{"formula": "cubic Sc2O3(100)/tetragonal Zr3GeO8(001) stack", "xc": "r2SCAN+rVV10 with HSE06 band edges", "valence band step from Zr3GeO8 to Sc2O3 [eV]": 0.578, "conduction band step from Zr3GeO8 to Sc2O3 [eV]": 0.548}
{"formula": "orthorhombic AlGaN2(110) [wurtzite (10-10)]/hexagonal MoTe2(0001) junction, lattice match 2", "xc": "r2SCAN+rVV10", "work of interfacial separation [J m-2]": 0.492, "shortest distance across the interface [angstrom]": 3.14, "interface dipole (ID) [eV]": 0.272}
{"formula": "cubic TiNiSn(100)/cubic Si(100) junction", "xc": "r2SCAN+rVV10", "work of interfacial separation [J m-2]": 2.63, "shortest distance across the interface [angstrom]": 2.28, "interface dipole (ID) [eV]": -0.633}
{"formula": "1L-HfS2/1L-SnSe2", "xc": "r2SCAN+rVV10 with HSE06 band edges", "conduction band step from SnSe2 to HfS2 [eV]": 0.197}
{"formula": "Bi(01-12)/monolayer WS2 contact", "xc": "r2SCAN+rVV10", "unrelaxed separation energy per unit area [J m-2]": 0.339, "out-of-plane spacing between the 2D layer and the electrode [angstrom]": 3.55, "WF of the contact [eV]": 4.20, "change in E_vac after adding the 2D layer [eV]": 0.173}
{"formula": "P63/mmc Er(0001) on I-42d ZnSnSb2(101)", "xc": "r2SCAN+rVV10", "remark": "this method failed a lab check: work of separation", "work of interfacial separation [J m-2]": 2.32}
{"formula": "orthorhombic RuAs2(010)/cubic Ge(110) stack, lattice match 2", "xc": "r2SCAN+rVV10 with HSE06 band edges", "valence band step from Ge to RuAs2 [eV]": -1.10, "conduction band step from Ge to RuAs2 [eV]": -0.770}
{"formula": "spinel MgIn2S4(100)/tetragonal Ba2HfS4(001) stack", "xc": "r2SCAN+rVV10 with HSE06 band edges", "valence band step from Ba2HfS4 to MgIn2S4 [eV]": -1.25, "conduction band step from Ba2HfS4 to MgIn2S4 [eV]": -0.148}
{"formula": "amorphous Al2O3 with a FeSc metal gate", "xc": "r²SCAN", "remark": "a learned potential made the glass", "metal work function after separation from the dielectric [eV]": 3.00, "unrelaxed interfacial separation energy per unit area [J m-2]": 3.41}
{"formula": "cubic BaO(100)/tetragonal Ba2CaWO6(110) junction", "xc": "r2SCAN+rVV10", "work of interfacial separation [J m-2]": 0.969, "shortest distance across the interface [angstrom]": 1.89, "interface dipole (ID) [eV]": -1.36}
{"formula": "Pm-3m Pd3Sn(100) on Pnma YCuS2(100)", "xc": "r2SCAN+rVV10", "remark": "this method failed a lab check: work of separation", "work of interfacial separation [J m-2]": 1.68}
{"formula": "cubic SiGe(110)/cubic CuCl(110) stack", "xc": "r2SCAN+rVV10 with HSE06 band edges", "valence band step from CuCl to SiGe [eV]": 1.22, "conduction band step from CuCl to SiGe [eV]": -0.139}
{"formula": "Fm-3m Al(111) on Pm-3m ScAl3(111)", "xc": "r2SCAN+rVV10", "work of interfacial separation [J m-2]": 1.99, "shortest distance across the interface [angstrom]": 2.65, "ΔΦ (Al relative to ScAl3) [eV]": -0.332}
{"formula": "P63/mmc C(0001) on Pnma BaSi2O5(100)", "xc": "r2SCAN+rVV10 with HSE06 band edges", "remark": "this method failed a lab check: a barrier's change between two metals on one substrate", "Schottky barrier Φ_n [eV]": 5.01, "Schottky barrier Φ_p [eV]": 1.67}
{"formula": "SiC(110) [F-43m]/skutterudite CoSb3(110) stack", "xc": "r2SCAN+rVV10 with HSE06 band edges", "valence band step from CoSb3 to SiC [eV]": -1.78, "conduction band step from CoSb3 to SiC [eV]": -0.352}
{"formula": "scheelite-type CaZnF4(001)/orthorhombic GeSe(001) junction", "xc": "r2SCAN+rVV10", "work of interfacial separation [J m-2]": 0.275, "shortest distance across the interface [angstrom]": 2.76, "interface dipole (ID) [eV]": 0.117}